DFT results

triclinic MoWO₆ (#1) was studied in DFT-LDA (remark: doubtful: it includes the strain energy of another functional's geometry), where its energy of mixing ΔE_mix (reference states: MoO₃ and WO₃, both in space group Cc) equals 6.302 meV/atom.